Computed values

- α-cristobalite SiO2(101) with 4.9 single silanols per nm², reaction Ga-O-H* + ZnEt2 → Ga-O-ZnEt* + C2H6 (next cycle's ligand exchange; following O-H* + GaMe3 → O-GaMe2* + CH4 and then O-GaMe2* + H2O → O-GaMe(OH)* + CH4 and then O-GaMe(OH)* + H2O → O-Ga(OH)2* + CH4; the grafted Ga is bonded to one O and one OH of the surface), 1.63 nm² cell: r2SCAN+rVV10 (remark: the starting surface has a lower form) calculated energy gap of the unreacted thin slab including surface states 6.05 eV, calculated transition-state bandgap of the thin slab with surface states included 4.11 eV, calculated electronic gap of the thin slab model with its surface states following the reaction and release of any volatile product 4.76 eV
- non-crystalline Si3N4 with areal densities of 4.3 fluorine atoms/nm² and 4.3 NH groups/nm², etch step (*N)2SiF2 + F2(g) → (*N)SiF3 + *NF (F2 breaking the Si-N back bond; once the site has reacted with 1 HF), at the Si that starts bonded to F at 1.58, F at 1.58, N at 1.72 and N at 1.74 Å, whose 1.74 Å bond breaks, 1.16 nm² cell: HSE06-D3(BJ)//r2SCAN+rVV10 (remark: one patch of a glass that a learned potential made; one site of one small amorphous model; the surface is metastable, as it has a lower form) calculated E_gap (thin slab, incl. surface states, before reaction) 5.05 eV, slab valence band maximum (VBM) including surface states, relative to vacuum, before reaction -6.97 eV, LUMO level of the slab before the etch step (E_vac = 0) -1.92 eV